1. YNi4Si (Cmmm), with the a axis shorter than b: RPBE + Boltzmann transport (remark: the same calculation in r2SCAN missed its lab check) a-axis phonon-limited resistivity at 295 K 21.4 μΩ·cm, phonon-limited electrical resistivity along b at 295 K 13.1 μΩ·cm, phonon-limited electrical resistivity along c at 295 K 16.4 μΩ·cm, ρ$_{ph}$,avg at 295 K (average over directions) 16.3 μΩ·cm